CaPtIn4 (space group Cmcm, no. 63) by r2SCAN → modulus of elasticity in shear 30 GPa, elastic modulus 77 GPa
Ra2PO2N2H (space group P212121) by r2SCAN+D4 → modulus of elasticity in shear 30 GPa, elastic modulus 79 GPa
Rb2ThTi2O7 (space group I4/mmm, no. 139) by r2SCAN → modulus of elasticity in shear 47 GPa, elastic modulus 120 GPa
NaIrS2 (space group R-3m) by r2SCAN+rVV10 → modulus of elasticity in shear 45 GPa, elastic modulus 113 GPa
Li2CaMgAl2N4 (space group P21) by r2SCAN → modulus of elasticity in shear 88 GPa, elastic modulus 209 GPa
Zr3Au2N2 (space group R-3m, no. 166) by r2SCAN → modulus of elasticity in shear 75 GPa, elastic modulus 197 GPa
Y2Mo3O12 (space group R-3c) by r2SCAN → modulus of elasticity in shear 15 GPa, elastic modulus 40 GPa
YZr3ON3 (space group Pm-3m, no. 221) by r2SCAN → modulus of elasticity in shear 134 GPa, elastic modulus 337 GPa
Co8Ir15Zn9 (space group P3m1, no. 156) by r2SCAN → modulus of elasticity in shear 120 GPa, elastic modulus 309 GPa
Sb4Si3O12 (space group I-43d, no. 220) by r2SCAN+rVV10 → modulus of elasticity in shear 51 GPa, elastic modulus 112 GPa
Mn3(AsO4)2 (manganese(II) arsenate) (space group P21/c, no. 14) by r2SCAN+U → modulus of elasticity in shear 32 GPa, elastic modulus 83 GPa
BiVMoO7 (space group P-1, no. 2) by r2SCAN+rVV10 → modulus of elasticity in shear 41 GPa, elastic modulus 103 GPa